First-principles data

β-Si3N4(0001) with 6.0 NH2 and 6.0 NH per nm², etch step (*N)2(*NH)TiF + HCl(g) → (*N)2TiClF···*NH2 (HCl adding across the Ti-N back bond (to *NH); Ti in place of the reacting Si atom), 1.50 nm² cell by HSE06-D3(BJ)//r²SCAN+rVV10 (remark: not checked against measurements) → energy change on forming the product from the separated reactants -0.90 eV
amorphous ternary oxide containing gallium and zinc in a mole ratio of 2 to 1, O atom (bonded to 2 Ga and 1 Zn at 1.82 to 1.97 Å), melt-quench model no. 4, without defects by HSE06 on r²SCAN geometries (remark: such values missed their lab check; a learned potential made the glass) → C_Q (e²qQ/h) of ¹⁷O 6.25 MHz